Crystal & Symmetry & Method & Result \\
\hline
Pb$_2$MgPuO$_6$ & P2$_1$/c & r²SCAN+U & computed E$_g$^dir 1.10 eV; computed band gap in the presence of spin-orbit coupling 1.07 eV \\
Ca$_2$Fe$_2$CP$_2$ & C2/m & HSE06 hybrid DFT & computed band-gap energy 0.0 eV \\
Ca4HgCl8 & C2/m & r²SCAN with spin–orbit coupling & VB spin splitting 0.00 meV; valence-band spin-splitting coefficient α 0.00 eV Å; magnitude of the conduction-band spin splitting 0.00 meV; coefficient α of the linear-in-k spin splitting in the conduction band 0.00 eV Å \\
CuGa$_2$Al$_6$ & Immm & r2SCAN meta-GGA & elastic stiffness C44 24.9 GPa; elastic stiffness C55 20.6 GPa; elastic stiffness C66 31.1 GPa \\
ScAu$_6$In & C2/m & r2SCAN meta-GGA & Sc-3d N(E$_F$) per eV per Sc atom 0.69; Au-5d N(E$_F$) per eV per Au atom 0.076; In-5s N(E$_F$) per eV per In atom 0.12; In-5p N(E$_F$) per eV per In atom 0.40 \\
LaPd$_2$Pt & P4/mmm & r2SCAN meta-GGA & unscreened Drude plasma frequency ħω_p 4.68 eV; unscreened plasma energy (minimum over polarisation directions) 4.49 eV; ħω of the lowest plasmon 1.08 eV; threshold photon energy ħω_ib for interband absorption 1.37 eV; width of the transparent window on the high-energy side of the plasmon 0.30 eV; α$_s$ (opaque sample) 52 % \\
Sr5Ge2Si & I4/mcm & r2SCAN meta-GGA & elastic stiffness C11 64.9 GPa; elastic stiffness C12 14.9 GPa; elastic stiffness C13 22.2 GPa; elastic stiffness C33 49.0 GPa; elastic stiffness C44 23.3 GPa; elastic stiffness C66 31.2 GPa \\
NiAuGa & Cmcm & r2SCAN meta-GGA & volume-normalized absorption cross section of a small nanosphere in water (400–700 nm) 20 μm²/μm³; volume-normalized absorption cross section of a small nanosphere in water (700–1350 nm) 5.4 μm²/μm³ \\
C$_{17}$H$_{10}$ClF$_4$N$_3$ & P-1 & r²SCAN+rVV10 & electric field gradient (EFG) V$_{zz}$ at chlorine nuclei 34.7 ×10²¹ V/m²; Cl quadrupolar asymmetry parameter η$_Q$ 0.22; Cl quadrupolar coupling constant C$_Q$ (absolute value) 68.6 MHz; highest ν$_{NQR}$(Cl) 34.6 MHz \\
SrCa3Te4 & Cmmm & r²SCAN+rVV10 & effective electron mass in the b direction 0.36 m₀; effective electron mass in the a direction 0.38 m₀; c-axis electron effective mass 0.38 m₀ \\
VOF2 & Cc & r²SCAN+U & volume per atom 12 Å3/atom \\
C10H17BN4O5 & P21 & r²SCAN+rVV10 & C 2p orbital occupancy per atom 2.5; occupied C 2p band centre relative to the VBM -5.05 eV; H 1s orbital occupancy per atom 0.6; occupied H 1s band centre relative to the VBM -5.11 eV; B 2p orbital occupancy per atom 2.4; occupied B 2p band centre relative to the VBM -2.97 eV \\
Ti$_2$FeCoRh$_2$Al$_2$ & P-4m2 & r2SCAN meta-GGA & Al quadrupolar coupling constant C$_Q$ (absolute value) 0.709 MHz; highest ν$_{NQR}$(Al) 0.191 MHz \\
Mg$_6$Pd$_2$Cu & P-3m1 & r2SCAN meta-GGA & intraband plasma frequency 6.94 eV; Fermi-surface rms average of v$_F$ 9.65 ×10⁵ m/s; ρ$_0$ × λ 10.2 ×10⁻¹⁶ Ω m²; ω$_p$,min 6.41 eV; largest intraband plasma frequency 7.19 eV; product of resistivity and electron mean free path along the most favourable axis 9.70 ×10⁻¹⁶ Ω m² \\
Pd5HgSe & P4/mmm & r2SCAN meta-GGA & ε$_2$ at 3 eV excluding the intraband (Drude) term 11; ε$_2$ at 5 eV excluding the intraband (Drude) term 5.1 \\
Ca$_5$SnSe$_6$ & C2/m & r²SCAN+rVV10 & closest Ca–Se contact distance 2.93 Å; closest Sn–Se contact distance 3.00 Å \\